Calculated properties

With PBEsol, we obtain for Mo2Ru5Co [P4/mmm] an atomic volume of 13 Å³ per atom. Calculations on the (100) face of V4NiGa [Cmmm, orthorhombic] (7.8 Å thin film) with LDA yield a work function φ of 4.8 eV. Calculations on a barium atom occupying a potassium lattice site in β1-K2ThF6 (substitution level 1/12) with r2SCAN yield a total spin magnetic moment of the cell of 1 μ_B and a largest on-site spin moment of 0.102 μ_B. Calculations on the (110) face of TiVC [I-42d, tetragonal] (9.7 Å thin film) with WC (remark: doubtful: the cells may be in different spin or electronic states, so their differences needn't come from the stated change) yield a work function φ of 2.4 eV. With WC, we obtain for Na3Sr3AsSb2 [P-62m, hexagonal] a me* of 0.12 m0. Calculations on a zinc atom occupying a copper lattice site in Zr2CuTe4 [I4_1/amd, tetragonal] (substitution level 1/4) with HSE06 (remark: doubtful: the cells may differ in a second way, such as a distortion that only some of them made, so their differences needn't come from the stated change) yield a mean density of states in a window of roughly ±0.4 eV centred on EF of 0.314 states/eV per atom. With HSEsol, we obtain for the (100) face of MgPdGa [Pnma, orthorhombic] (5.8 Å thin film) a work function φ of 3.7 eV. With MACE-MPA-0 (machine-learned potential), we obtain for Ru substituting for Rh in KRhTe2 [P-3m1] (1 in 9) an energy of substitution of 0.8 eV. Calculations on a neutral Ti-on-Si antisite (site 8 of 8) in Zr2Ti5NiSi8 [Pm] (32-atom cell) with r2SCAN yield a mean density of states in a window of roughly ±0.4 eV centred on EF of 0.575 states/eV per atom. Calculations on the neutral strontium self-interstitial in Sr2Pd4Sn3As [P-4m2, tetragonal] (30-atom supercell) with HSE06 yield a mean density of states in a window of roughly ±0.4 eV centred on EF of 0.393 states/eV per atom. With PBEsol, we obtain for MgBeSe2 [Cm, monoclinic] a min. optical phonon freq. at Γ (imag. as negative) of 55.26 cm-1. Calculations on Ga substituting for Al (3-fold site) in LaRhAl5 [P4/mmm] (1 in 20) with PBEsol yield a mean density of states in a window of roughly ±0.4 eV centred on EF of 0.301 states/eV per atom. With MS1, we obtain for a neutral S vacancy (site 1 of 5) in W3MoS5Te3 [P3m1] (36-atom cell) (remark: doubtful) a total spin magnetic moment of the cell of 0.113 μ_B and a largest on-site spin moment of 0.039 μ_B. Calculations on a tin atom occupying a silicon lattice site in Hf2Si [I4/mcm, tetragonal] (substitution level 1/8) with r2SCAN yield an a of 6.602 angstrom, a c-axis lattice parameter of 5.225 angstrom, a mean dopant-site bond length (CN = 10) of 2.846 angstrom and a volumetric strain based on volume per atom of 2.415 %. Calculations on a cesium atom occupying a potassium lattice site in K2NaMnCl6 [I4/m, tetragonal] (substitution level 1/6) with PBEsol yield a total spin magnetic moment of the cell of 12 μ_B and a largest on-site spin moment of 3.548 μ_B. Calculations on the (001) face of Co5Ni2 [C2/m, monoclinic] (5.4 Å thin film) with r²SCAN+rVV10 (remark: doubtful: it includes the strain energy of another functional's geometry) yield a surface energy of 3.0 J m⁻².